Calculated properties

r²SCAN+rVV10 run on zero-bias MIM junction of FE Hf0.5Zr0.5O2(001) (Pca2_1) with Mo(110) on both sides, 8 cation planes thick, ordered alloy, bcc Mo strained to fit the film, abrupt single-domain model, polarization counted from cubic fluorite, with Ta in place of the metal of the electrode's first plane at its top interface, polarized toward the top interface, at the interface that the polarization points toward (remark: not checked against measurements; the film reconstructed here) finished: areal density of Hf(film)–Ta(electrode) contacts = 15.1 per nm², shortest distance from a film hafnium atom to an electrode tantalum atom = 2.93 Å, mean interfacial bond length between film Hf and electrode Ta = 3.37 Å